DFT results

W(110) (Im-3m)/Pd₂Ge(10-10) (P-62m) | r2SCAN+rVV10 | work of separation: 4.14 J/m² | shortest distance across: 2.58 Å | contact potential: 0.32 eV